Computed values

LDA gives an As-on-Sb substitution in NiSSb (space group P213) (substitution level 1/8) a DOS within ~0.4 eV of E_F of 0.485 states/eV per atom. PET-OMat-S (machine-learned potential) predicts that an Ir3Y2Zr(10-10) slab (space group P63/mmc) (14.6 Å thick layer) has a surface energy γ of 1.56 J/m².